* SrHfxSn1−xO3 (x = 0.25)/PbHfO3 heterojunction, strained to SrHf0.25Sn0.75O3 (001): a dielectric-dependent hybrid+SOC VBO (first layer − the second layer) -1.379 eV, theoretical bandgap of the first layer 5.275 eV, theoretical bandgap of the second layer 3.492 eV
* HfN on SiGe(110): r2SCAN with HSE06 band edges (remark: this method failed its lab check) electron Schottky barrier 0.83 eV, hole Schottky barrier 0.21 eV
* C2/m SrBi2O4(100) on Pnma GeSe(001): r2SCAN+rVV10 with HSE06 band edges VBO (film − the substrate) -0.83 eV, CBO (film − the substrate) 1.37 eV
* Mo2N/SiGe (110) interface: r2SCAN with HSE06 band edges (remark: this method failed its lab check) electron Schottky barrier 0.75 eV, hole Schottky barrier 0.29 eV